Simulation summary

PBEsol at r2SCAN's lattice run on zinc-blende SiGe, hydrogen interstitial (H_i), an ordered alloy, charge +1, C3v symmetry, local vibrational mode: the highest of 3, an asymmetric Si-H-Ge stretch (remark: rough, as the stretch pulls hard on its neighbours) finished: harmonic frequency calculated in the 64-atom host supercell with one k-point = 1947 cm⁻¹
harmonic transition-state theory on optB88-vdW//rev-vdW-DF2 run on reaction TaI5* + SiH3* → TaI4* + SiH3I* on the Si-terminated TaSi2(10-12) surface (remark: the same calculation in rev-vdW-DF2 missed its lab check on barriers; close to its periodic image, so may depend on the cell's size; the barrier may be far too high, as the path may not begin at the reactant's lowest pose; further bonds break past the saddle) finished: base-10 logarithm of the per-site forward rate constant in s⁻¹ at 200 °C and unit coverages = 2.4, base-10 logarithm of the per-site forward rate constant in s⁻¹ at 300 °C and unit coverages = 4.3, base-10 logarithm of the per-site forward rate constant in s⁻¹ at 400 °C and unit coverages = 5.6, common logarithm of the rate constant of the back reaction in s⁻¹ per site, at 300 °C and unit coverages = 3.4
LAK with a full core hole on r2SCAN geometries run on amorphous indium gallium oxide with an atomic In:Ga ratio of 1:1, O atom (neighbours In at 2.06 Å (which has 5 O), In at 2.08 Å (6 O), In at 2.14 Å (6 O)), pristine, quenched model 4, 1 eV broadening, energies calibrated against the measured ZnO peak (remark: not checked against measurements; a learned potential made the glass) finished: O K-edge XAS peak cross-section (1st of 4 peaks) = 1.13 Mb, absolute height of the 2nd of 4 peaks in the oxygen K-edge absorption spectrum = 0.76 Mb, σ_peak (O K-edge XAS, peak 3 of 4) = 0.73 Mb, cross section at the 4th of 4 maxima in the O K-edge XANES = 0.40 Mb
CCSD(T)//ωB97X-D3(BJ) run on the gas-phase dissociative ionization e⁻ + WH3 → WH2 + H⁺ + 2 e⁻ (remark: not checked against measurements) finished: thermodynamic energy threshold E_thr at 0 K = 16.47 eV
DFT (PBEsol) run on Ca2 Ge2 Sn1 (P4/mbm), r2SCAN-relaxed structure finished: mean Fermi velocity vF = 6.62 ×10⁵ m/s
B2GP-PLYP-D3(BJ)//ωB97X-D3(BJ) run on gas-phase DEA pathway of GeCl3(NSi2H6) with GeCl3⁻ as the ionic fragment and NSi2H6 as the neutral fragment (remark: not checked against measurements) finished: thermodynamic energy threshold E_thr at 0 K = 0.18 eV
PBEsol + Boltzmann transport with a constant mean free path run on Ag2 Ba1 Sn2 (I4/mmm), r2SCAN-relaxed structure (remark: the same calculation in r2SCAN missed its lab check) finished: weak-field ordinary Hall coefficient at 295 K with the magnetic field along the a axis = 0.969 ×10⁻¹⁰ m³/C, ordinary Hall resistivity per unit field ρH/B at 295 K for weak B along c (negative for electron-like conduction) = -0.659 ×10⁻¹⁰ m³/C, directionally averaged low-field Hall coefficient R0 at T = 295 K = 0.426 ×10⁻¹⁰ m³/C
unimolecular rate theory on ωB97M(2)//PBE0-D3(BJ) run on gaseous EtCpH, 10 Pa in 100 Pa of N2, EtCpH: 1-ethylcyclopentadiene (remark: the same calculation in ωB97M-V missed its lab check on main-group rates; faster routes may be missing) finished: decadic logarithm of the maximum total rate coefficient for single-step unimolecular decomposition in s⁻¹ at 100 °C = -23.1, decadic logarithm of the maximum total rate coefficient for single-step unimolecular decomposition in s⁻¹ at 200 °C = -14.2, decadic logarithm of the maximum total rate coefficient for single-step unimolecular decomposition in s⁻¹ at 300 °C = -8.4, decadic logarithm of the maximum total rate coefficient for single-step unimolecular decomposition in s⁻¹ at 400 °C = -4.3, lower bound on the temperature at which the total one-step unimolecular decomposition rate reaches 0.01 s⁻¹ = 475 °C
r2SCAN+rVV10 run on one Ca atom on free-standing pristine monolayer 1T-TiS2, where it lands (remark: the spin state depends on the k-mesh) finished: Hirshfeld spin moment of Ca = 0.00 Bohr magnetons, total spin magnetic moment = 0.97 Bohr magnetons
PBEsol on r2SCAN geometries run on amorphous CaMgSi2O6 with one added Ni atom, charge state -1, EF at midgap, averaged over the lowest-energy site of each cell (remark: not checked against measurements; a learned potential made the glass) finished: heat of solution relative to bulk Ni = 3.76 eV, incorporation energy relative to an isolated Ni atom = -1.69 eV
HSE06 on r2SCAN geometries run on vanadium aluminum carbide (P63/mmc), migration of the silicon interstitial (remark: not checked against measurements; a hybrid on so coarse a k-mesh is unreliable in a metal) finished: barrier to migration parallel to the (001) plane = 0.39 eV
r2SCAN+rVV10 run on single Au adatom on a MoS2 monolayer (remark: this method missed its lab check on barriers) finished: adatom migration barrier for hopping in the most favourable direction = 0.078 eV
rev-vdW-DF2//r2SCAN+rVV10 run on W(110) (clean surface), reaction [C2H3O2]* + HfCl4 → Cl* + [C2H3O2]HfCl3* at a full inhibitor layer of acetic acid (bound by AcOH → C2H3O2* + ½ H2; 7.4 per nm²), A = 1.48 nm² per cell (remark: not checked against measurements; an unconfirmed saddle) finished: apparent activation energy relative to the separated reactants = 2.16 eV, activation barrier relative to the adsorbed state = 2.96 eV
ωB97M-V//r2SCAN+rVV10 run on H-covered 4H-SiC(000-1) with bilayer steps, apart from the reacting sites, reaction SiH3* → SiH3(g) (desorption of a radical) at a surface Si atom at a step's edge, neighbouring Si capped by H, 2.62 nm² simulation cell (remark: not checked against measurements) finished: calculated desorption energy = 3.42 eV
RPBE//rev-vdW-DF2 run on the reaction 16 TiAl(s) + TiCpCl3(g) → 8 TiAl2(s) + 3/2 TiCl2(s) + 5/2 TiH2(s) + 5 TiC(s) (remark: this method missed its lab check, putting depositions too far uphill) finished: reaction energy from total electronic energies = -7.57 eV, ΔG_rxn (200 °C, each gas at 1 bar) = -6.26 eV, ΔG_rxn (300 °C, each gas at 1 bar) = -5.89 eV, ΔG_rxn (400 °C, each gas at 1 bar) = -5.53 eV
B2GP-PLYP-D3(BJ)//ωB97X-D3(BJ) run on the gas-phase dissociation HfCl3(OCH2CF3) → HfCl2(OCH2CF3) + Cl (remark: not checked against measurements) finished: BDE at 0 K = 5.30 eV
r2SCAN + T-matrix and Boltzmann transport run on zinc-blende boron phosphide, tin-for-phosphorus substitution (Sn_P), defect charge -1, concentration 1e20 cm⁻³, carrier-phonon scattering not included (remark: this method missed its lab check on dopants that give free carriers) finished: ⟨τph-def⁻¹⟩ at 1.5 THz (mass difference only) = 0.32 ns⁻¹, ⟨τph-def⁻¹⟩ at 2 THz (mass difference only) = 1.2 ns⁻¹, ⟨τph-def⁻¹⟩ at 3 THz (mass difference only) = 10 ns⁻¹, ⟨τph-def⁻¹⟩ at 4 THz (mass difference only) = 91 ns⁻¹, ⟨τph-def⁻¹⟩ at 6 THz (mass difference only) = 180 ns⁻¹, ⟨τph-def⁻¹⟩ at 8 THz (mass difference only) = 80 ns⁻¹
ωB97X-D3(BJ) run on gaseous GeCl2(NCMe)⁺, doublet, cation of: (acetonitrile)dichlorogermanium finished: Hirshfeld atomic charge of Ge = 0.56 e, Hirshfeld charge on each Cl atom = -0.01 e, Hirshfeld charge on the acetonitrile ligand = 0.47 e, Hirshfeld spin population ρ_spin(Ge) = 0.61, Hirshfeld spin population on each Cl atom = 0.16, Hirshfeld spin population on the acetonitrile ligand = 0.07
transition-state theory on r2SCAN+rVV10 run on a-SiO2, reaction Si-O + HBr → Si-Br + H-O of one molecule with one Si-O bond, one representative site, d(Si–O) = 1.61 Å, ∠Si–O–Si = 158°, attacked Si bound to 4 O, leaving O to 2 Si (remark: not checked against measurements; a learned potential made the glass; rough, as the saddle's unstable mode wasn't resolved; no tunnelling or back reaction) finished: decadic logarithm of the kinetic prefactor in s⁻¹ with the zero-point vibrational term at 25 °C = 10.7, log10(k/s⁻¹) at 400 °C, with the molecule already next to the bond = -3.2, log₁₀ k_eff (effective rate per bond in s⁻¹, equilibrium with 1 bar gas, 400 °C) = -8.2, decadic logarithm of the kinetic prefactor in s⁻¹ with the zero-point vibrational term at 400 °C = 11.3, log10(k/s⁻¹) at 900 °C, with the molecule already next to the bond = 3.1, log₁₀ k_eff (effective rate per bond in s⁻¹, equilibrium with 1 bar gas, 900 °C) = -2.6
ωB97M-V//r2SCAN+rVV10 with a CCSD(T) cluster correction run on (2×1)-reconstructed Si(100) with OH/H-capped dimers (one of each per dimer), every OH on the same side of the row, etch step (*Si)2(*SiH)Si(OH) + HBr(g) → (*Si)2SiBr(OH) + *SiH2 (HBr breaking the Si-Si dimer bond), surface area of 1.18 nm² per cell (remark: r2SCAN+rVV10 missed its lab check on barriers) finished: Ea from the adsorbed state = 1.18 eV, ETS relative to the separated reactants = 0.80 eV, reverse activation barrier, Ea,rev = 1.89 eV
HSE06 hybrid DFT run on interstitial hydrogen in amorphous indium zinc oxide (In:Zn = 1:1), Δμ = 0 relative to ½H2, EF = CBM, sample 5 with 162 atoms (remark: a learned potential made the glass; not checked against measurements) finished: formation energy E^f[X^q] of the lowest-energy site, q = +1 = -1.51 eV, ΔEf(q = -1) at the lowest-energy site, with q = -1 limited to the hydride = 0.71 eV
r2SCAN with HSE06 band edges run on alpha-silicon nitride, iridium-for-silicon substitution (Ir_Si), at the 6c position, 4 × N at ⟨d⟩ = 1.74 Å, under the growth limit most favourable to the dopant (Δμ_Ir = -0.07 eV, Δμ_Si = -1.6 eV, zero = pure element) (remark: an unsure finite-size correction; not checked against measurements) finished: formation energy (charge -3, Fermi level at VBM) = 18.07 eV, formation energy (charge -4, Fermi level at VBM) = 23.08 eV, formation energy (charge -5, Fermi level at VBM) = 28.67 eV
rev-vdW-DF2 run on decomposition CHNH* → CNH* + H* over MnP-structured RhSi (011), Si termination, axes b < a < c (remark: not checked against measurements) finished: ΔE_rxn (species adsorbed separately) = 0.64 eV
r2SCAN with semicore states run on a-In–Ga–Zn–O with cation ratio In:Ga:Zn = 2:1:2, Zn atom (bonded to 5 O at 1.96 to 2.29 Å), defect-free, melt-quenched sample 1 (remark: such values missed their lab check; a learned potential made the glass) finished: zinc-67 quadrupolar coupling C_Q = -25.3 MHz